We ran MACE-MPA-0 (machine-learned potential) on BaCaTi2O6 [Pmm2] (+2.4% biaxial strain in the (100) plane) and found that its total energy per atom referenced to zero strain is 6.384 meV atom⁻¹ and its mean in-plane normal stress in the tension-positive convention is 3.018 GPa.
When BeZn4Se4Te [R3m] is calculated with r2SCAN meta-GGA, the CBM effective mass is 0.14 m0.